DFT results

trigonal Nb2N (space group P-31m, #162), vanadium incorporated on the Nb sublattice, chemical potentials bounded by the elemental phases or spontaneous vacancy formation, competing compounds not considered; optB86b-vdW on r2SCAN geometries (remark: not checked against measurements); solution energy of V under Nb-rich conditions, relative to bulk V: 0.31 eV; solution energy of V under N-rich conditions, relative to bulk V: -1.27 eV
orthorhombic TiSi2 (space group Fddd, #70), Os at an interstitial site (Os_i); RPBE on r2SCAN geometries (remark: not checked against measurements); heat of solution of Os from bulk osmium: 2.71 eV
cubic HfC (space group Fm-3m, #225), Ti at an interstitial site (Ti_i); RPBE on r2SCAN geometries (remark: not checked against measurements); heat of solution of Ti from bulk titanium: 7.04 eV
cubic CoSi (space group P213, #198), B at a vacancy trap on the Co sublattice, B coordination: 3 Co + 4 Si, incl. E_f(V_Co) vs. elemental Co, B source: B2H6, H2 released; r2SCAN (remark: not checked against measurements); solution energy without ZPE correction: 3.91 eV; zero-point-corrected energy of solution ΔE_sol: 3.55 eV
interstitial Ni in amorphous SiOCN containing 11% H, net charge +2, Fermi energy at midgap, cell average over ground-state sites; PBEsol on r2SCAN geometries (remark: not checked against measurements; the glass is a bond-switching model); insertion energy relative to bulk Ni: 4.90 eV; solution energy relative to an isolated Ni atom: -0.56 eV
additional W atom in phosphosilicate glass (PSG) containing one P atom for every eight Si atoms, total cell charge 0, mean over cells of the lowest-energy site; DD-PBE0 on r2SCAN geometries (remark: not checked against measurements; the glass is a bond-switching model); solution energy relative to an isolated W atom: -3.35 eV
amorphous LaAlO3 with one added Ir atom, net charge +2, Fermi energy at midgap, cell average over ground-state sites; DD-PBE0 on r2SCAN geometries (remark: not checked against measurements; a learned potential made the glass); solution energy relative to an isolated Ir atom: -3.79 eV
cubic PtAl2 (space group Fm-3m, #225), Cl at an interstitial site (Cl_i), energetically preferred kick-out site, Cl on the Pt site with the Pt atom pushed off-lattice, Cl coordinated by 8 Al, Cl2 molecule as Cl source; r2SCAN (remark: not checked against measurements; the lowest interstitial has a host atom off its site, which may take a high barrier to reach; in the undisturbed crystal it would dissolve less, bind to vacancies much more strongly and perhaps move faster); solution energy without ZPE correction: 0.40 eV; zero-point-corrected energy of solution ΔE_sol: 0.40 eV
hexagonal MoP (space group P-6m2, #187), Mn at an interstitial site (Mn_i); RPBE on r2SCAN geometries (remark: not checked against measurements); heat of solution of Mn from bulk manganese: 3.74 eV
cubic CoSi2 (space group Fm-3m, #225), Bi incorporated on the Co sublattice (Bi_Co), chemical potentials bounded by the elemental phases or spontaneous vacancy formation, competing compounds not considered; PBEsol on r2SCAN geometries (remark: not checked against measurements); solution energy of Bi under Co-rich conditions, relative to bulk Bi: 5.24 eV; solution energy of Bi under Si-rich conditions, relative to bulk Bi: 3.51 eV
cubic RuTi (space group Pm-3m, #221), Sb incorporated on the Ru sublattice (Sb_Ru); optB86b-vdW on r2SCAN geometries (remark: not checked against measurements); dissolution energy of Sb with elemental bulk Sb and Ru as reference states: 2.18 eV
trigonal Ni2Al3 (space group P-3m1, #164), Ru incorporated on the Al sublattice (Ru_Al), lowest-energy inequivalent site; optB86b-vdW on r2SCAN geometries (remark: not checked against measurements); dissolution energy of Ru with elemental bulk Ru and Al as reference states: 2.04 eV
trigonal W2C (space group P-31m, #162), F at an interstitial site (F_i), lowest-energy site, F coordinated by 8 C and 6 W, relative to gas-phase F2; r2SCAN (remark: not checked against measurements); solution energy without ZPE correction: -0.09 eV; zero-point-corrected energy of solution ΔE_sol: -0.09 eV
AuAl2 (space group Fm-3m), Y on Au's site, rich limits set by the pure elements or spontaneous vacancies, ignoring other compounds; r2SCAN (remark: not checked against measurements); solution energy of Y under Au-rich conditions, relative to bulk Y: 3.16 eV; solution energy of Y under Al-rich conditions, relative to bulk Y: 1.71 eV
interstitial Sc atom in amorphous hydrogenated silicon nitride, a-SiN:H, containing 20 at.% H, net charge +2, Fermi energy at midgap, cell average over ground-state sites; HSE06 on r2SCAN geometries (remark: not checked against measurements; the glass is a bond-switching model; the guest binds to a flaw of the glass in some cells); solution energy relative to an isolated Sc atom: -3.89 eV
tetragonal NbAl3 (space group I4/mmm, #139), Ca incorporated on the Al sublattice (Ca_Al), lowest-energy inequivalent site, rich limits bounded by the elemental phases or spontaneous vacancy formation, competing compounds not considered; RPBE on r2SCAN geometries (remark: not checked against measurements); solution energy of Ca under Nb-rich conditions, relative to bulk Ca: 1.93 eV; solution energy of Ca under Al-rich conditions, relative to bulk Ca: 2.49 eV
cubic Al3Sc (space group Pm-3m, #221), Be incorporated on the Al sublattice (Be_Al); optB86b-vdW on r2SCAN geometries (remark: not checked against measurements); dissolution energy of Be with elemental bulk Be and Al as reference states: 0.69 eV
cubic Mo3Si (space group Pm-3n, #223), Br at a vacancy trap on the Si sublattice, Br neighboring 12 Mo, incl. Si vacancy formation, μ_Br from HBr with H2 as product, μ_Si from pure Si; r2SCAN (remark: not checked against measurements); solution energy without ZPE correction: 6.13 eV; zero-point-corrected energy of solution ΔE_sol: 6.12 eV
extra Ag atom in porous organosilicate dielectric (SiCOH) with 2 CH3 : 3 Si, total cell charge 0, mean over cells of the lowest-energy site; PBEsol on r2SCAN geometries (remark: not checked against measurements; the glass is a bond-switching model); insertion energy relative to bulk Ag: 2.89 eV; solution energy relative to an isolated Ag atom: -0.20 eV
orthorhombic MoN (space group Pnma, #62), Ta incorporated on the Mo sublattice (Ta_Mo); optB86b-vdW on r2SCAN geometries (remark: not checked against measurements; the perfect host can distort, which makes this less sure); dissolution energy of Ta with elemental bulk Ta and Mo as reference states: -1.09 eV
TiB2 (space group P6/mmm), Rh on B's site; r2SCAN (remark: not checked against measurements; may not be converged with the cell's size); dissolution energy of Rh with elemental bulk Rh and B as reference states: 5.79 eV
tetragonal W2N (space group I41/amd, #141), Pd incorporated on the N sublattice (Pd_N); PBEsol on r2SCAN geometries (remark: not checked against measurements; the host's order may not be its lowest); heat of solution of palladium (references: bulk Pd, N2): 6.47 eV
hexagonal V2AlC (space group P63/mmc, #194), Os incorporated on the C sublattice (Os_C); PBEsol on r2SCAN geometries (remark: not checked against measurements); solution energy of Os relative to bulk Os and diamond: 6.42 eV
tetragonal Ti2CN (space group I41/amd, #141), In incorporated on the C sublattice (In_C), alloy with ordered site occupancies; optB86b-vdW on r2SCAN geometries (remark: not checked against measurements); solution energy of In relative to bulk In and diamond: 8.24 eV
hexagonal Ti2AlN (space group P63/mmc, #194), Nb incorporated on the Ti sublattice (Nb_Ti); PBEsol on r2SCAN geometries (remark: not checked against measurements); dissolution energy of Nb with elemental bulk Nb and Ti as reference states: 0.85 eV
tetragonal TiAlN2 (space group I41/amd, #141), Sb incorporated on the Ti sublattice (Sb_Ti), alloy with ordered site occupancies; PBEsol on r2SCAN geometries (remark: not checked against measurements); dissolution energy of Sb with elemental bulk Sb and Ti as reference states: 7.94 eV
WN (space group Pm-3m), Sn on N's site, rich limits set by the pure elements or spontaneous vacancies, ignoring other compounds; r2SCAN (remark: not checked against measurements); solution energy of Sn under W-rich conditions, relative to bulk Sn: 5.19 eV; solution energy of Sn under N-rich conditions, relative to bulk Sn: 6.15 eV
cubic Au (space group Fm-3m, #225), N bound to a monovacancy, N coordinated by 3 Au, vacancy formation energy included, N referenced to gas-phase N2; r2SCAN+rVV10 on rescaled r2SCAN geometries (remark: not checked against measurements); solution energy without ZPE correction: 4.18 eV; E_sol incl. r2SCAN ZPE: 4.17 eV
Hf (space group P63/mmc), Sc on Hf's site; PBEsol on r2SCAN geometries (remark: not checked against measurements); heat of solution of Sc from bulk scandium: -0.10 eV
tetragonal Ti2N (space group P42/mnm, #136), Ga at an interstitial site (Ga_i); optB86b-vdW on r2SCAN geometries (remark: not checked against measurements); heat of solution of Ga from bulk gallium: 3.65 eV
W (space group Im-3m), Y on W's site; r2SCAN (remark: not checked against measurements); heat of solution of Y from bulk yttrium: 2.33 eV
orthorhombic TiSi (space group Pnma, #62), I at an interstitial site (I_i), preferred site, I from HI with H2 evolution; RPBE on rescaled r2SCAN geometries (remark: not checked against measurements; the lowest interstitial has a host atom off its site, which may take a high barrier to reach; in the undisturbed crystal it would dissolve less, bind to vacancies much more strongly and perhaps move faster; the small cell strains the interstitial, raising its energy); solution energy without ZPE correction: 8.07 eV; E_sol incl. r2SCAN ZPE: 8.09 eV